TiV₅ (010) [C2/m]; DFT-PBEsol; vacuum work function: 4.7 eV
HfVGe (001) [I4/mmm]; DFT (r2SCAN); vacuum work function: 3.1 eV
NaPb2S3 [Immm], (010) surface; DFT (r2SCAN); vacuum work function: 4.9 eV
ScTi2Al5 [I4/mmm], (101) surface; DFT (r2SCAN); vacuum work function: 4.2 eV